DFT results

| Formula | Symmetry | expt. | Method | Result |
|---|---|---|---|---|
| WB$_{26}$N$_{27}$ | No. 8 | - | r²SCAN+rVV10 | mass per unit volume 2.89 g cm⁻³; formation energy ΔE$_{cp}$ relative to the most competing phases 106 meV atom⁻¹; cohesive energy 6.86 eV atom⁻¹ |
| KPO$_3$ | No. 62 | KPO3 (phase not stated): density = 2.392 g/cm³ | r2SCAN meta-GGA | mass per unit volume 2.43 g cm⁻³; formation energy ΔE$_{cp}$ relative to the most competing phases 13 meV atom⁻¹; cohesive energy 4.99 eV atom⁻¹ |
| Sc2GeS | I41/amd | - | r2SCAN meta-GGA | mass per unit volume 4.16 g cm⁻³; formation energy ΔE$_{cp}$ relative to the most competing phases 3 meV atom⁻¹; cohesive energy 5.26 eV atom⁻¹; density of states at the Fermi energy 0.15 per eV per atom |
| Ba$_4$Nb$_2$WO$_{12}$ | No. 160 | - | r2SCAN meta-GGA | mass per unit volume 6.78 g cm⁻³; formation energy ΔE$_{cp}$ relative to the most competing phases -2 meV atom⁻¹; cohesive energy 6.42 eV atom⁻¹ |
| SmCuAl | P-62m | - | r2SCAN meta-GGA | mass per unit volume 6.74 g cm⁻³; formation energy ΔE$_{cp}$ relative to the most competing phases -31 meV atom⁻¹; density of states at the Fermi energy 0.63 per eV per atom |
| NbAl$_{31}$Bi$_{16}$Sb$_{16}$ | No. 5 | - | r²SCAN+rVV10 | mass per unit volume 5.28 g cm⁻³; formation energy ΔE$_{cp}$ relative to the most competing phases 79 meV atom⁻¹; cohesive energy 3.32 eV atom⁻¹ |
| Zr8Mo15O60(SeO4) | Cm | - | rev-vdW-DF2 | mass per unit volume 3.89 g cm⁻³; formation energy ΔE$_{cp}$ relative to the most competing phases 18 meV atom⁻¹ |
| ScTaGe | I4/mmm | - | r²SCAN+rVV10 | mass per unit volume 8.82 g cm⁻³; formation energy ΔE$_{cp}$ relative to the most competing phases 23 meV atom⁻¹; cohesive energy 6.20 eV atom⁻¹; density of states at the Fermi energy 0.67 per eV per atom |
| Ti$_4$GaN$_2$ | No. 63 | - | r2SCAN meta-GGA | mass per unit volume 5.56 g cm⁻³; formation energy ΔE$_{cp}$ relative to the most competing phases 31 meV atom⁻¹; cohesive energy 5.82 eV atom⁻¹; density of states at the Fermi energy 0.43 per eV per atom |
| rock-salt ScSe | No. 225 | - | r2SCAN meta-GGA | mass per unit volume 5.06 g cm⁻³; cohesive energy 5.08 eV atom⁻¹; density of states at the Fermi energy 0.599 per eV per atom |
| SbPO$_4$ | No. 11 | density = 4.45 g/cm³ (X-ray density) | r²SCAN+rVV10 | mass per unit volume 4.46 g cm⁻³; formation energy ΔE$_{cp}$ relative to the most competing phases -73 meV atom⁻¹; cohesive energy 5.02 eV atom⁻¹ |
| PrNi$_2$P$_2$ | No. 139 | - | r2SCAN meta-GGA | mass per unit volume 7.08 g cm⁻³; formation energy ΔE$_{cp}$ relative to the most competing phases 2 meV atom⁻¹; density of states at the Fermi energy 0.34 per eV per atom |